First-principles data

r²SCAN+rVV10 run on Hf0.5Zr0.5O2:Gd (Pca2₁, 6.25% cation-site substitution, 1.56% of O sites vacant for charge balance), (001) film, +2% biaxial strain, one Hf15Zr15Gd2O63 SQS, lowest-barrier unconstrained switching path found, 32 f.u. (remark: 4f levels left out) finished: volume per cation site (at the transition state) = 35.04 Å³, computed band gap (at the transition state) = 3.83 eV
r²SCAN+rVV10 run on antipolar Hf0.5Zr0.5O2 (orthorhombic, Pbca, No. 61) with site occupancies of 6.25% Sc (cation) and 3.12% H (anion), stress-free, Hf15Zr15Sc2O62H2 SQS supercell, one configuration finished: volume per cation site = 33.20 Å³
r²SCAN+rVV10 run on layered hexagonal (held flat) ZnO with S on 8.33% of the anion sites, fully relaxed Zn48O44S4 supercell finished: volume per cation site = 23.62 Å³, c/a ratio = 1.335
r²SCAN+rVV10 run on lithium- and scandium-codoped wurtzite ZnO, with 16.7% and 16.7% of cation sites occupied, respectively, stress-free, one Zn32Li8Sc8O48 SQS, most favourable unconstrained ferroelectric reversal path identified in a cell of 48 f.u. finished: volume per cation site (at the transition state) = 22.70 Å³, c/a ratio (at the transition state) = 1.283, computed band gap (at the transition state) = 1.56 eV
r²SCAN+rVV10 run on polar o-phase ZrO2 (Pca21, No. 29) with anion-site fractions of 1.56% N and 1.56% Cl, fully relaxed Zr32O62NCl supercell finished: volume per cation site = 34.24 Å³, mean polar displacement of the anions from their fluorite sites = 0.295 Å
r²SCAN+rVV10 run on polar orthorhombic Hf0.5Zr0.5O2 with Sn substituting for 6.25% of the cations, (111)-oriented film at -2% epitaxial strain, biaxial, one Hf15Zr15Sn2O64 special quasirandom structure, uniform switching through the t-phase finished: volume per cation site (at the transition state) = 33.31 Å³, computed band gap (at the transition state) = 4.47 eV
r²SCAN+rVV10 run on Si-doped wurtzite AlN with Si on 6.25% of cation sites and charge-compensating vacancies on 2.08% of cation sites, film orientation (0001), biaxial strain +1%, one Al44Si3N48 SQS, switching path: uniform, via layered hexagonal finished: volume per cation site (at the transition state) = 18.44 Å³, c/a ratio (at the transition state) = 1.395, computed band gap (at the transition state) = 3.89 eV
r²SCAN+rVV10 run on polar orthorhombic (Pca21) HfO2 with Ti on 6.25% of the cation sites, (001) film at 0% biaxial strain, one quasi-random Hf30Ti2O64 cell, uniform polarization reversal with the polar and spacer layers swapping roles finished: volume per cation site (at the transition state) = 33.26 Å³, computed band gap (at the transition state) = 3.49 eV